DFT results

According to PBE, a vanadium-for-Hg substitution in cinnabar-type HgTe (1 in every 12 substituted) has an average distance from the dopant site to its 2 nearest neighbors of 2.773 Å.